With r2SCAN+rVV10, we obtain for the etch step (*N)2SiF2 + F2(g) → (*N)SiF3 + *NF (F2 breaking the Si-N back bond; once the site has reacted with 1 HF) on amorphous Si3N4 with 4.3 F and 4.3 NH per nm² (at the Si that starts bonded to F at 1.58, F at 1.58, N at 1.72 and N at 1.74 Å, whose 1.74 Å bond breaks, 1.16 nm² cell) (remark: its edge-sharing tetrahedra may be unusually reactive; one patch of a glass that a learned potential made; one site of one small amorphous model; the surface is metastable, as it has a lower form) a slab HOMO energy vs. vacuum after reaction, with any gas-phase product removed of -6.54 eV, an E_LUMO of the reacted slab (E_vac = 0, any gas product removed) of -2.85 eV and a shift in the out-of-plane dipole per cell relative to the pre-step surface (positive toward vacuum, after reaction and loss of any volatile product) of -0.17 e Å.

Calculations on an O interstitial defect (O_i) in wurtzite aluminum nitride (total magnetization (μB): 0 for q = 0, 1 for q = -1) with DD-r2SCAN (remark: one charge is never the lowest (negative U)) yield a trap level E_t − E_v (0/1-) of 4.35 eV and a trap depth E_c − E_t (0/1-) of 2.30 eV.

Calculations on an O atom (bonded to 1 In and 2 Ga; 3.21 Å from the defect) at an O vacancy (charge 0; the missing O was bonded to 1 In and 2 Zn; nearest metals Zn at 1.7 Å, Zn at 1.8 Å, In at 1.8 Å, In at 3.2 Å and Ga at 3.5 Å) in non-crystalline In–Ga–Zn oxide with [In]:[Ga]:[Zn] = 3:1:2 with LAK on r2SCAN geometries (remark: such values missed their lab check; a learned potential made the glass) yield a ¹⁷O C_Q of 4.85 MHz.

Calculations on a shorted MIM structure with HfN(001) plates and a (001)-oriented Pca2_1 Hf0.5Zr0.5O2 insulator (8 cation layers, ordered alloy, rock-salt HfN pseudomorphic to the film, abrupt, single domain, P = 0 for cubic fluorite, layers numbered from the interface the polarization points away from) with r2SCAN+rVV10 (remark: not checked against measurements; the film became distorted at an interface) yield a layer-projected DOS at the Fermi energy, cation layer 7 of 0.018 per eV per cation and a layer-projected DOS at the Fermi energy, cation layer 8 of 0.11 per eV per cation.

Calculations on an O atom (bonded to 3 Ga; 3.49 Å from the defect) at interstitial H (charge +1; as a hydroxyl; nearest metals Ga at 2.3 Å, Zn at 2.4 Å, Zn at 2.4 Å, Ga at 2.7 Å and Zn at 2.7 Å) in non-crystalline In–Ga–Zn oxide with [In]:[Ga]:[Zn] = 1:3:2 with DFT-r2SCAN (remark: such values missed their lab check; a learned potential made the glass) yield a ¹⁷O C_Q of 5.73 MHz and a η_Q of 0.40.

With DFT-r2SCAN, we obtain for an O atom (bonded to 3 In and 1 Ga; 3.94 Å from the defect) at an O vacancy (charge +2; the missing O was bonded to 3 In and 1 Ga; nearest metals In at 2.0 Å, In at 2.1 Å, Ga at 2.3 Å, In at 2.5 Å and Ga at 3.3 Å) in amorphous In-Ga oxide (In:Ga = 1:1) (remark: not checked against measurements; a learned potential made the glass; without the cell's charged background, about 0.2 eV higher per unit of positive charge; with the core hole its sign may differ) an initial-state O 1s core-level shift (CLS) from the mean O binding energy in the defect-free film of -0.31 eV and an initial-state contribution to the O 1s binding energy shift, referenced to the same atom with no defect present of -0.15 eV.

Calculations on the reaction Al(CH3CH(CH2)CH3)3* → Al(CH3CH(CH2)CH3)2* + CH3CH(CH2)CH3* on Al/Cu-terminated θ-CuAl2(101) with harmonic transition-state theory on RPBE//rev-vdW-DF2 (remark: the reactant is unbound in this method, so this means little) yield a log10 of the forward rate constant in s⁻¹ at 200 °C of 9.5, a log10 of the forward rate constant in s⁻¹ at 300 °C of 9.9 and a log10 of the forward rate constant in s⁻¹ at 400 °C of 10.2.

Calculations on a surface N atom (bonded to 5 Ti, and to Ga of the adsorbate; level with the adsorbate-free surface's top heavy atom) beside the adsorbed product of the step GaEt3 → GaEt2* + Et* on TiN(100) (clean surface) (θ = 0.86 nm⁻²) with r2SCAN ΔSCF on r2SCAN+rVV10 geometries (remark: its lab check passed, but had no case like this; the product may have lower forms) yield a N 1s core-level binding energy (CLBE, Fermi-level reference, aligned to one measured peak) of 397.00 eV, a binding energy offset of the nitrogen 1s photoemission peak from the substrate's own peak of -0.22 eV, an initial-state part of BE(N 1s) − BE(substrate N 1s) of -0.12 eV and a N 1s final-state shift vs. the substrate line of -0.10 eV.

With r2SCAN ΔSCF on r2SCAN+rVV10 geometries, we obtain for a C atom (in C2H7NSSb; bonded to 3 H and N; one of 2 alike) of the adsorbed product of the step O-Sb(NMe2)2* + H2S → O-Sb(NMe2)(SH)* + HNMe2 (earlier: Sb(NMe2)3 binds at O-H and loses NMe2 as HNMe2) on α-cristobalite SiO2(101) with 4.9 single silanols per nm² (coverage 0.61 per nm²) (remark: not checked against measurements; the product may have lower forms) an initial-state part of the C 1s shift (relative to C bonded to 3 H and N in gaseous Sb(NMe2)3) of 1.00 eV.

With LAK on r2SCAN geometries, we obtain for a Ga atom (bonded to 5 O; 3.44 Å from the defect) at an O vacancy with one H 2.0 Å away (charge -1; as H on metal; the missing O was bonded to 1 In and 2 Ga; the metals nearest to the vacant site are In at 1.5 Å, Ga at 2.0 Å, Ga at 2.6 Å, Zn at 3.3 Å and Ga at 3.4 Å) in non-crystalline In–Ga–Zn oxide with [In]:[Ga]:[Zn] = 2:3:1 (remark: such values missed their lab check; a learned potential made the glass; it may ionize in a larger cell; metals trap two of the electrons, and in HSE06 such forms are almost never as stable as charge +1) a ⁷¹Ga quadrupole coupling constant (C_Q) of -21.3 MHz.

Calculations on the reaction O-H* + O-Si(OH)3* → (O)2Si(OH)2* + H2O (condensation; following O-H* + SiCl4 → O-SiCl3* + HCl and then O-SiCl3* + H2O → O-SiCl2(OH)* + HCl and then O-SiCl2(OH)* + H2O → O-SiCl(OH)2* + HCl and then O-SiCl(OH)2* + H2O → O-Si(OH)3* + HCl; the grafted Si is bonded to one O of the surface) on hydroxylated α-Al2O3(0001) slab carrying 15.3 bridging OH groups per square nanometre (computational cell spanning 1.37 nm^2) with r2SCAN+rVV10 yield a vacuum-aligned highest occupied eigenvalue of the initial slab of -6.60 eV, a lowest unoccupied orbital energy of the unreacted slab on the vacuum scale of -1.27 eV, a slab HOMO energy vs. vacuum after reaction (any gas-phase product removed) of -5.60 eV and a post-reaction slab LUMO (vs. vacuum, any volatile product removed) of -0.68 eV.

With harmonic transition-state theory on r2SCAN+rVV10//rev-vdW-DF2, we obtain for Si2Cl6* → SiCl2SiCl3* + Cl* on NiSi(111), Ni/Si termination, 1.9 OCH(CH3)CH2NMe2 per nm² precoverage (1.54 nm² cell, dmap: 1-dimethylamino-2-propoxide) (remark: the same calculation in rev-vdW-DF2 missed its lab check on clean surfaces' barriers; the layer has a lower arrangement that the search missed; the saddle is mainly another motion than the bond's breaking; may be too fast, as any rise to the separated fragments isn't counted) a log10 of the forward rate constant in s⁻¹ at 200 °C of 6.5, a log10 of the forward rate constant in s⁻¹ at 300 °C of 7.4, a log10 of the forward rate constant in s⁻¹ at 400 °C of 8.1 and a log10 of the reactive sticking coefficient at 300 °C, neglecting site blocking by the layer of -5.0.

With PBEsol ΔSCF on HSE06 geometries, we obtain for a Ge atom (bonded to 2 Si at 2.38 to 2.40 Å and 2 Ge at 2.42 to 2.45 Å; 3.8 Å from the defect's centre; 2.1 Å into the Si0.5Ge0.5 from the interface) at a Ge vacancy (charge -1; spin moment 1 μB; 4.9 Å into the Si0.5Ge0.5 from the interface) in a stack of Si0.5Ge0.5 biaxially strained to match the underlying Si(001) substrate (remark: atoms' shifts narrowly missed their lab check; one small model of the interface; the mean of any spin-split line) a ΔE_B(Ge 2p) with respect to the mean E_B inside the Si0.5Ge0.5 without the defect of -0.26 eV.

With LAK on r2SCAN geometries, we obtain for an O atom (bonded to 3 Ga at 1.84 to 2.01 Å) in amorphous Ga-Zn oxide (Ga:Zn = 1:1) (defect-free, quenched sample 4) (remark: such values missed their lab check; a learned potential made the glass) a ¹⁷O C_Q of 4.79 MHz.

With DFT-HSE06, we obtain for diffusion of the O vacancy along the (100) twin boundary in monoclinic ZrO2 (charge 0) (remark: the same calculation in r2SCAN missed its lab check; a carrier is delocalized, so it depends on the cell's size) a migration barrier along [010] of 3.30 eV.

Calculations on the reaction ZrI* + H* → Zr* + HI* on Si-terminated ZrSi2(021) (axes c < a < b) with harmonic transition-state theory on RPBE//rev-vdW-DF2 (remark: the path's real top is probably higher; probably too high; only an estimate, as no saddle converged) yield a log10(k_f/s⁻¹) at 200 °C, per site at unit coverages of -13.1, a log10(k_f/s⁻¹) at 300 °C, per site at unit coverages of -8.4, a log10(k_f/s⁻¹) at 400 °C, per site at unit coverages of -5.0 and a log10 k_b (s⁻¹ per site, unit coverages) at 300 °C of 13.1.

Calculations on the Cl–B complex (Cl_C–B_C) in 4H-silicon carbide (P6_3mc) (lowest-energy configuration for each charge state) with DFT-HSE06 (remark: not checked against measurements) yield a relaxation volume ΔV_rel of the 0 charge state of 16.5 Å^3, a dE_f/dε for biaxial strain in the (001) plane, tension positive, q = 0 of -467 meV/%, a lowest slope of formation energy vs. tensile strain among defect orientations, uniaxial stress along [100], charge 0 of -199 meV/% and a strain derivative of the defect formation energy for uniaxial stress along [100] (tensile strain positive), charge state 0, maximum over defect orientations of -156 meV/%.

Calculations on an O atom (neighbours Zn at 1.86 Å (which has 3 O), Zn at 1.93 Å (4 O), Zn at 1.94 Å (4 O); 3.38 Å from the defect) at an O vacancy with one H 3.9 Å away (charge -1; as H on metal; the missing O was bonded to 2 In and 1 Zn; the metals nearest to the vacant site are Ga at 1.1 Å, Zn at 1.8 Å, Zn at 2.0 Å, In at 3.3 Å and Zn at 3.4 Å) in non-crystalline In–Ga–Zn oxide with [In]:[Ga]:[Zn] = 3:1:1 with HSE06 on r2SCAN geometries (remark: such values missed their lab check; a learned potential made the glass; it may ionize in a larger cell; metals trap two of the electrons, and in HSE06 such forms are almost never as stable as charge +1) yield a ¹⁷O C_Q of 3.90 MHz and a η_Q of 0.31.

With DFT-PBEsol, we obtain for the band of the Hf-Cl stretch of Cl bonded to Hf (mixed with the Hf-O stretch of OH bonded to two Hf; one mode per cell) at the reacting site before the step O-H* + (O)2HfCl2* → (O)3HfCl* + HCl (earlier: HfCl4 binds at O-H and loses Cl as HCl, then the grafted group loses Cl as HCl to another O-H; one surface proton had also moved) on hydroxylated m-HfO2(001) with 7.6 bridging OH/nm² (slab model with a cell area of 1.1 nm²) a mean internuclear distance r of the bonds taking part in the stretch of 2.353 Å.

Calculations on the reaction W-O + H2S → W-SH + H-O of one molecule with one W-O bond in a-WO3 (one representative site, d(W–O) = 2.02 Å, ∠W–O–W = 170°, attacked W bound to 5 O, leaving O to 2 W) with rev-vdW-DF2 on r2SCAN+rVV10 geometries (remark: barely checked against measurements; a learned potential made the glass; other bonds change too; its cells are open ones, with large voids; probably about 0.2 eV too low, to judge by coupled cluster on molecules; the search is unsure in glasses with a metal; the attacked bond doesn't fully break) yield a barrier to reaction from the molecule's energetically most favourable state beside the bond of 1.21 eV.

With DFT-r2SCAN, we obtain for the O–Ge complex (O_i–Ge_La) in A-lanthana (charge -1, C1 but nearly Cs symmetry, local vibrational mode: the 4th highest of 5, mostly of atoms other than the defect's O) (remark: the structure may be metastable in r2SCAN; the structure changed as it relaxed) a fraction of the mode's kinetic energy on one O atom 2.88 Å from the defect O atom of 0.66, a fraction of the mode's kinetic energy on a Ge atom 1.74 Å from the defect's O atom of 0.15, a fraction of the mode's kinetic energy on one O atom 2.82 Å from the defect O atom of 0.07 and a fraction of the mode's kinetic energy on one O atom 2.81 Å from the defect O atom of 0.02.

Calculations on the band of the bend of SiH bonded to B, two Si and Sn (2 modes per cell) at the reacting site after the step BH3(g) → BH2* + H* (at the two atoms of one dimer (bare Si and bare Sn)) on (2×1) reconstruction of clean Si(001) (slab model with a cell area of 2.4 nm²) with rev-vdW-DF2 (remark: the product may have lower forms) yield an ω_harm (intensity-weighted mean) of 591 cm⁻¹.

Calculations on (In, Nb) co-doped SrHfO3 perovskite (1 In and 1 Nb on Hf sites per 8 f.u.) (lowest-energy configuration found, zero stress, space group P-1, pseudocubic axes with a ≤ b ≤ c) with PBEsol on r2SCAN+rVV10 geometries (remark: not checked against measurements) yield a mean Born dynamical charge of oxygen in the a direction of -2.72 e, an average Born effective charge of O along the b axis of -2.74 e and a mean cc component of the Born effective charge tensor of O of -2.71 e.

Calculations on inward H diffusion at Ru(10-10) (10 H adatoms per cell (14.4 per nm²), the least tightly bound one going from its lowest-energy adsorbed state to its lowest-energy absorbed state up to 2.15 Å deep, the rest staying on the surface) with RPBE on rescaled rev-vdW-DF2 geometries (remark: not checked against measurements; the saddle leads to a state with another adatom moved) yield an overall electronic energy barrier (w/o ZPVE) of 1.13 eV.